Task: estimate the HSE06@PBE result for the (10-10) surface of 2H-SiC in P63mc (10.7 Å film, hydrogen-capped).
Answer: E_vac − E_CBM 1.8 eV

Task: estimate the PBEsol result for the (0001) surface of Sr3AlN3 in P63/m (10.7 Å film).
Answer: E_vac − E_CBM 2.8 eV

Q: What does PBE0@PBE give for a sheet of HfZrS2Se2 in P2/m (2 layers)?
A: The E_vac − E_CBM is 4.6 eV.

Task: estimate the rVV10 result for a sheet of alpha-SnO in P4/nmm (1 layer).
Answer: E_vac − E_CBM 2.6 eV
In the lab, SnO (P4/nmm) shows an electron affinity of 3.8 eV (printed film about 4 nm thick, UPS).

Q: What does PBEsol give for AlBNSb (11-20) in P3m1 (5.1 Å slab)?
A: The E_vac − E_CBM is 4.4 eV.

Q: What does HSE06@PBE give for a two-dimensional structure of Ga4Se3Te (remark: doubtful)?
A: The E_vac − E_CBM is 3.6 eV.

Q: What does PBE give for S4TeZn5 (100) in I-4m2 (7.9 Å slab)?
A: The E_vac − E_CBM is 3.7 eV.

Task: estimate the optB88-vdW result for AlAs2Ga2Sb (100) in I-4m2 (4.1 Å slab).
Answer: E_vac − E_CBM 4.0 eV

Task: estimate the PBEsol result for rutile titanium dioxide (100) (4.6 Å slab).
Answer: E_vac − E_CBM 4.7 eV
Experiment gives TiO2 (rutile, P42/mnm) an electron affinity of 4 eV.

Q: What does PBEsol give for the (100) facet of hafnium titanate (HfTiO4) in C2/m (15.1 Å slab)?
A: The E_vac − E_CBM is 3.8 eV.

Task: estimate the LDA result for a two-dimensional structure of zirconium nitride chloride (ZrNCl) in R-3m (N = 2 layers).
Answer: E_vac − E_CBM 5.0 eV

Task: estimate the LDA result for a two-dimensional structure of 2H-tin disulfide in P-3m1 (N = 2 layers).
Answer: E_vac − E_CBM 5.4 eV
In the lab, SnS2 (P-3m1) shows an electron affinity of 4.16 eV (single crystal, 300 K, slight surface contamination, possible band bending, XPS and IPES).

Q: What does vdW-DF-C09 give for the (100) surface of Si2CGe in Pmn21 (12.4 Å film)?
A: The E_vac − E_CBM is 4.7 eV.

Q: What does r2SCAN+rVV10 give for a sheet of PbBr2 in P63mc (3 layers) (remark: doubtful)?
A: The E_vac − E_CBM is 4.1 eV.

Q: What does LDA give for a two-dimensional structure of boron arsenide (BAs) in Fmm2 (N = 2 layers) (remark: doubtful: the cell's symmetry or starting geometry may have kept it from a lower structure)?
A: The E_vac − E_CBM is 4.5 eV.

Q: What does PBEsol give for Sb4SeTe5 (010) in C2/m (8.5 Å slab)?
A: The E_vac − E_CBM is 4.2 eV.